Simulation summary

DFT (PBEsol) run on R-diniobium pentoxide finished: shortest distance between two atoms = 1.789 Å
MACE-MPA-0 (machine-learned potential) run on Ga4PN3 (P-43m, no. 215), neutral P-site vacancy, 64-atom cell, from the pure elements finished: formation energy = 1.4 eV
r2SCAN+rVV10 run on WMoS3Se (Cm), neutral Se vacancy, 36-atom cell finished: calculated widest gap near the Fermi level = 0.462 eV, calculated gap between filled and empty levels = 0.462 eV
DFT (PBEsol) run on Ti4C3N (R-3m, no. 166), (11-20) surface, 4.5 Å film finished: mean distance to the nearest neighbour = 2.086 Å, distance between the film's outermost nuclei = 3.082 Å, shortest distance between two atoms = 2.034 Å
SevenNet-l3i5 (machine-learned potential) run on HfNbC2 (Pmmn), (010) surface, 9.1 Å film finished: surface energy = 1.8 J/m2
DFT (PBE) run on TaNbCN (Pmm2), Pb substituting for Nb, 1 in 8 finished: density of states within about 0.4 eV of the Fermi level = 0.406 states/eV per atom
DFT (PBEsol) run on Cu2InScO4 (P2/m, no. 10), In-site Si, 1 in 4 finished: lattice constant a = 5.525 Å, lattice constant b = 3.193 Å, lattice constant c = 6.015 Å, mean distance from the doped site to its 6 nearest neighbours = 1.823 Å, change in volume per atom = -3.942 %
MACE-MPA-0 (machine-learned potential) run on Ge6SiC (P3m1, no. 156), Ge-site Ga (site 3 of 6), 1 in 24 finished: substitution energy = 0.1 eV
PET-MAD-S 1.6 (machine-learned potential) run on EuGe2-type calcium disilicide (P-3m1, no. 164), (11-20) surface, 9.7 Å film finished: surface energy = 0.8 J/m2
optB88-vdW run on Mo2S3Se (P21/m), sheet, 1 layer (remark: doubtful) finished: ionization potential = 5.9 eV
DFT-LDA run on In3Ga3As5Sb (P3m1, no. 156), neutral As-site vacancy (site 2 of 5), 48-atom cell, from the pure elements (remark: doubtful: it includes the strain energy of another functional's geometry) finished: formation energy = 2.9 eV
DFT-LDA run on NiFe (Pmmn), (100) surface, 5.0 Å film finished: surface energy = 3.4 J/m2
DFT (PBEsol) run on Al3PAs2 (I-4m2, no. 119), (100) surface, 5.9 Å film finished: surface energy = 0.9 J/m2
DFT (PBEsol) run on KO3Cl phase II (R3m), Sr substituting for K, 1 in 7 finished: largest spin moment on one atom = 0.075 μB
DFT (PBEsol) run on MgZn5O6 (P31m, no. 157), (10-10) surface, 4.9 Å film finished: ionization potential = 6.2 eV
DFT-LDA run on ZrTiSn2S8 (P2) finished: formation energy = -1.0 eV/atom